Calculated properties

## VWTa2Se8 (P3m1)
PBEsol+DMFT results
largest lasting moment of a d shell in the paramagnet: 0.672 μB
largest instantaneous moment of a d shell: 1.906 μB
mass enhancement of the quasiparticles: 1.268

## Sn4Ni3 (C2/m)
PBEsol+DMFT results
largest lasting moment of a d shell in the paramagnet: 0.040 μB
largest instantaneous moment of a d shell: 0.959 μB
mass enhancement of the quasiparticles: 1.160

## CrMo2ZrN4 (P3m1)
PBEsol+DMFT results
largest lasting moment of a d shell in the paramagnet: 2.439 μB
largest instantaneous moment of a d shell: 2.788 μB

## CoMn2Ge (F-43m), 8 GPa
PBEsol+DMFT results
largest lasting moment of a d shell in the paramagnet: 2.856 μB
largest instantaneous moment of a d shell: 3.163 μB